DFT results

crystal & space group & theory & work function Φ [eV] \\
\hline
hexagonal BeGa3Ta2Zr3(11-20) surface & P6_3/mcm & PBEsol & 4.19 \\